compound	space group	system	method	result
PbAt<sub>2</sub>	-	2D sheet, two layers, parallel, At over Pb	rev-vdW-DF2	EA 4.1 eV
NiCoSi<sub>2</sub>	Pmm2, orthorhombic	1 + 1 superlattice	PBEsol	cell volume per atom 11 Å3/atom